Calculated properties

* TeS2 (space group C2), light: 520, lifetime: 1, gap: HSE06, bands: semilocal: a photovoltaic cell's simulation (drift-diffusion, with HSE06's gap and AMSET on r2SCAN's bands) laser power converter efficiency at a wavelength of 520 nm 46.5 %, open-circuit photovoltage under laser excitation at 520 nm 1.32 V, short-circuit current density Jsc normalized to laser irradiance at 520 nm 412 mA/W, fill factor under 520 nm laser illumination 86 %
* Li2AgAsS4 (space group I-4), light: 520, lifetime: 1, gap: HSE06, bands: semilocal, shift: -0.45: a photovoltaic cell's simulation (drift-diffusion from r2SCAN and HSE06, with an input set by hand) (remark: with an input set by hand) laser power converter efficiency at a wavelength of 520 nm 35.9 %, open-circuit photovoltage under laser excitation at 520 nm 1.60 V, short-circuit current density Jsc normalized to laser irradiance at 520 nm 340 mA/W, fill factor under 520 nm laser illumination 66 %
* InGa3N4 (space group Cm): a photovoltaic cell's simulation (drift-diffusion, with HSE06's gap and AMSET on r2SCAN's bands) laser power converter efficiency at a wavelength of 520 nm 64.6 %, fill factor under 520 nm laser illumination 87 %, short-circuit current density Jsc normalized to laser irradiance at 520 nm 410 mA/W, open-circuit photovoltage under laser excitation at 520 nm 1.81 V
* In2Te5(I) (space group Cc): a photovoltaic cell's simulation (drift-diffusion, with HSE06's gap and AMSET on r2SCAN's bands) laser power converter efficiency at a wavelength of 520 nm 28.3 %, fill factor under 520 nm laser illumination 81 %, short-circuit current density Jsc normalized to laser irradiance at 520 nm 419 mA/W, open-circuit photovoltage under laser excitation at 520 nm 0.84 V